We ran r2SCAN+D3(BJ) on a niobium-on-ruthenium substitution (Nb_Ru) in tetragonal ordered Ba₀.₅Sr₀.₅RuO₃ (No. 121) (substitution level 1/6) and found that its density of states within about 0.4 eV of the Fermi level is 0.272 states/eV per atom, its spin polarisation near the Fermi level is -79.32 %, its net spin moment of the cell is 9.003 μB and its largest spin moment on one atom is 1.169 μB.

When orthorhombic zirconium oxide Zr₂O (No. 58) is calculated with optB88-vdW, the density of states within about 0.4 eV of the Fermi level is 0.518 states/eV per atom.

We ran PBEsol on a neutral iron antisite on the nickel site (Fe_Ni) (14-fold site) in monoclinic YFe₄Ni₈ intermetallic (No. 12) (periodic cell with 26 atoms) (remark: doubtful: it relaxed to a cell whose proportions differ from the given one's by over 8%) and found that its density of states within about 0.4 eV of the Fermi level is 1.064 states/eV per atom, its spin polarisation near the Fermi level is -43.67 %, its net spin moment of the cell is 28.35 μB and its largest spin moment on one atom is 2.641 μB.

When a neutral Y-on-Zn antisite in YRhZn (P31m) (27-atom cell) is calculated with HSE06, the density of states within about 0.4 eV of the Fermi level is 0.448 states/eV per atom.

When a lead-on-gallium substitution (Pb_Ga) (next to 3 Pd, 2 Pt and 6 Ti) in hexagonal Ti₂PtPdGa₂ intermetallic (No. 187) (substitution level 1/12) is calculated with r2SCAN, the density of states within about 0.4 eV of the Fermi level is 0.647 states/eV per atom.

When a gallium-on-gold substitution (Ga_Au) (site 1 of 3) in rhombohedral Ca₃Au₄ intermetallic (No. 148) (substitution level 1/16) is calculated with PBEsol, the density of states within about 0.4 eV of the Fermi level is 0.450 states/eV per atom.

We ran PBEsol+SOC on cubic Pd₇Cu intermetallic (No. 225) and found that its density of states within about 0.4 eV of the Fermi level is 1.367 states/eV per atom.

When a neutral titanium vacancy (V_Ti) (site 1 of 2) in rhombohedral titanium molybdenum carbide TiMoC (No. 160) (periodic cell with 24 atoms) is calculated with TM, the density of states within about 0.4 eV of the Fermi level is 0.713 states/eV per atom.

When a sulfur-on-boron substitution (S_B) (site 2 of 2) in hexagonal tantalum niobium aluminum boride TaNb₂AlB₈ (No. 191) (substitution level 1/32) is calculated with r2SCAN+SOC, the density of states within about 0.4 eV of the Fermi level is 0.278 states/eV per atom.

When a rhodium-on-nickel substitution (Rh_Ni) in perovskite LaNiO₃ (No. 167) (12.5% Rh doping) is calculated with r2SCAN-L, the density of states within about 0.4 eV of the Fermi level is 0.268 states/eV per atom, the spin polarisation near the Fermi level is 34.14 %, the net spin moment of the cell is 6.989 μB and the largest spin moment on one atom is 1.150 μB.

We ran rev-vdW-DF2 on tetragonal titanium tantalum carbide TiTa₄C₄ (No. 87) and found that its density of states within about 0.4 eV of the Fermi level is 0.405 states/eV per atom.

We ran LDA on Ta3Nb2Ge (Cmmm) and found that its density of states within about 0.4 eV of the Fermi level is 0.789 states/eV per atom.

We ran PBEsol on rhombohedral In₃Bi₃Se₇S (No. 160) and found that its density of states within about 0.4 eV of the Fermi level is 0.247 states/eV per atom and its energy of mixing from In3Bi3Se8 and In3Bi3S8 in the R-3m structure is 1.792 meV/atom.

We ran HSE06 on a neutral interstitial nitrogen atom (Nᵢ) in trigonal tantalum niobium carbide Ta₄Nb₂C₃ (No. 157) (periodic cell with 27 atoms) and found that its density of states within about 0.4 eV of the Fermi level is 0.257 states/eV per atom.

When tetragonal ordered BaMg₀.₅Zn₁.₅Si₂ (No. 115) is calculated with HSE06, the density of states within about 0.4 eV of the Fermi level is 0.190 states/eV per atom.

We ran MS0 on Zr substituting for Ca in Ca2PtAu (Fm-3m) (1 in 16) and found that its density of states within about 0.4 eV of the Fermi level is 0.468 states/eV per atom.